Computed values

Task: estimate the r²SCAN result for YSF (P-3m1).
Answer: density 3.97 g/cm³, energy above competing phases 32 meV/atom and cohesive energy 5.97 eV/atom
As measured, YSF (hexagonal β, P63/mmc) has a density of 3.93 g/cm³ (293 K, directly measured, not X-ray, direct density measurement).

Task: estimate the r²SCAN result for CaThNi4 (P6/mmm).
Answer: formation energy -0.23 eV per atom

Task: estimate the VASP (PBEsol with hybrid band edges) result for 4H-SiC, doped with 10^18.85 cm⁻³ Al, grown at 1550 °C with anion share 1 and 10^−1 bar of hydrogen (remark: hydrogen from H2 or its compound with the anion, whichever gives it the lower chemical potential; in holes, at the solubility limit).
Answer: log10 of the doping limit per cm³ 16.92

Q: What does HSE06 with charge correction, with the valence edge from PBE+U shifted to HSE06 give for Ba–O in 10 nm of Ga20In16N36?
A: The level above the valence edge is 0.6620 eV.

Q: What does GGA-PBE give for Ni Σ5(100) twist with B and Bi?
A: The segregation energy is -1.40 eV per solute, the embrittling potency is 0.593 eV per solute and the segregation energy of the least bound solute is -1.07 eV.

Task: estimate the embedded-cluster CASCI(3,5) on r2SCAN orbitals result for Mn⁴⁺-activated K₂SiF₆ under a pressure of 4 GPa.
Answer: ⁴T2 absorption 2.546 eV, Stokes shift of ⁴T2 0.370 eV and emission energy 1.799 eV

Q: What does GGA-PBE give for BaYAu2Ge2 (P-6m2)?
A: The formation energy is -0.76 eV per atom.

Task: estimate the r²SCAN result for HoScCF2 (P3m1).
Answer: volume 13.2 Å³ per atom

Q: What does r²SCAN give for a layered lithium cobaltate(10-14) slab (R-3m, #166) (spin-unpolarized)?
A: The surface energy is 1.39 J/m².

Q: What does r²SCAN give for DyCoSi₃ (P-6m2, #187)?
A: The formation energy is -0.64 eV per atom.

Q: What does vdW-DF-cx give for PbMgGe₂Cl₁₄ (P-31c, #163)?
A: The theoretical band gap is 1.75 eV.

Task: estimate the VASP (PBEsol with hybrid band edges) result for WS₂ containing 10^18 Ta atoms/cm³, grown at 1100 °C and anion richness 0.1 (0 = anion-poor, 1 = anion-rich) (remark: in holes, at the solubility limit).
Answer: log10 of the doping limit per cm³ 20.57

Q: What does r2SCAN+rVV10 give for Ra₂ZnP₂ (Ibam, #72)?
A: The formation energy is -0.98 eV per atom.

Task: estimate the B3LYP-D3(BJ) saddle energies with OrbMol vibrations in transition-state theory result for the BCl₃ molecule at 250 °C.
Answer: log10 of the selectivity for oxide -3.89

Q: What does r²SCAN give for Cu₆ZnAl (Fm-3m, #225)?
A: The density is 8.21 g/cm³, the energy above competing phases is 5 meV/atom, the cohesive energy is 3.69 eV/atom and the states at Fermi level is 0.32 per eV per atom.

Q: What does r²SCAN give for PdPt₄SnP (P4/mmm, #123)?
A: The density is 15.58 g/cm³, the energy above competing phases is 5 meV/atom, the cohesive energy is 5.24 eV/atom and the states at Fermi level is 0.32 per eV per atom.